Calculated properties

scandium zinc gallium germanide (Sc3ZnGa3Ge2) (No. 189); PET-OMat-S (machine-learned potential); energy of formation -0.54 eV per atom
calcium zinc silicide (CaZnSi) (No. 194), (11-20) surface, d_slab = 10.4 Å; LDA; work function 3.70 eV
strontium zirconium ruthenium oxide (Sr3Zr2RuO9) (No. 123); r²SCAN; lattice constant a 4.085 Å; lattice constant c 12.23 Å
TiTe (I41md), neutral Te interstitial, 36-atom cell, Te-rich; r²SCAN; defect formation energy 5.40 eV
Cu-In compound Cu3In2 (No. 164), neutral In vacancy, 45-atom cell, Cu-rich growth conditions; MACE-MPA-0 (machine-learned potential); defect formation energy 0.92 eV
silver tin antimonide (Ag2SnSb) (No. 11); HISS; density of states within about 0.4 eV of the Fermi level 0.297 states/eV per atom
W-Pd-In compound WPd6In (No. 123), neutral W vacancy, cell size N_atoms = 32; PBEsol; density of states within about 0.4 eV of the Fermi level 0.458 states/eV per atom
zirconium rhenium selenide (ZrReSe4) (No. 12), two-dimensional crystal, 2 layers thick; HSE06 (remark: doubtful: the cells may differ in a second way, such as a distortion that only some of them made, so their differences needn't come from the stated change); density of states within about 0.2 eV of the Fermi level 0.178 states/eV per atom
In3GaAl2As2P4 (No. 8); PET-OMAD-S (machine-learned potential); energy of formation -0.33 eV per atom
Al2B4N5P (No. 146); PBEsol+D3 (remark: doubtful: it includes the strain energy of another functional's geometry); energy of formation -0.76 eV per atom
cadmium zinc telluride (Cd3Zn5Te8) (No. 8), Sb-for-Te substitution (site 6 of 8), sublattice concentration 1/24; PBEsol (remark: doubtful: the moment doesn't fit the electron count, so bands are partly filled on this k-mesh); calculated widest gap near the Fermi level 0.389 eV; calculated gap between filled and empty levels 0.000 eV
Mg3Y3IrZn2 (P-62m); mTASK; calculated band gap 0.00 eV
strontium bismuth zirconium oxide (SrBi2ZrO6) (No. 146), neutral antisite Bi on the Sr sublattice, cell size N_atoms = 40; r2SCAN+D3(BJ); net spin moment of the cell 1 μB; largest spin moment on one atom 0.184 μB
MoTe2, Al substituting for Mo in a sheet, 6.25% Al; r²SCAN; electron affinity 4.57 eV
Sr2MnAsO6 (No. 87), Br-for-O substitution (site 1 of 2), sublattice concentration 1/24; PBEsol; lattice constant a 5.363 Å; lattice constant c 8.322 Å; mean distance from the doped site to its 2 nearest neighbours 2.404 Å; change in volume per atom 6.649 %
Ta2Nb5MoAsP7 (No. 8), intermediate pair; r²SCAN (remark: doubtful); interaction energy of the pair (negative for attraction) -0.024 eV
MgPb3S3Se (R3m), neutral Pb vacancy (site 2 of 3), 32-atom cell, from the pure elements; MS0 (remark: doubtful: it includes the strain energy of another functional's geometry); defect formation energy 1.98 eV
TiGeTe4 (Cmc21), Sb substituting for Te (site 4 of 4), 1 in 24; rev-vdW-DF2 (remark: doubtful: it includes the strain energy of another functional's geometry); substitution energy 0.50 eV
Fe-Rh-In compound FeRh2In (No. 225); HSE06; net moment 1.25 μB per atom
Cu-Ag-Al compound Cu3Ag3Al2 (No. 25); PBEsol; density of states within about 0.4 eV of the Fermi level 0.293 states/eV per atom
Co-Pd compound Co4Pd (No. 164); PET-OMat-S (machine-learned potential); bulk modulus 178 GPa
Hf-Ir-Al compound HfIr5Al4 (No. 123), Ru-for-Ir substitution (13-fold site), sublattice concentration 1/20; r²SCAN; substitution energy 0.71 eV
Ti5N2 (P-1), neutral Ti vacancy (site 1 of 3), 28-atom cell, N-rich; MS-PBEl (remark: doubtful: it includes the strain energy of another functional's geometry); defect formation energy 2.19 eV
NiSiP2(11-20) surface (No. 156), d_slab = 3.4 Å; r2SCAN+rVV10; work function 5.20 eV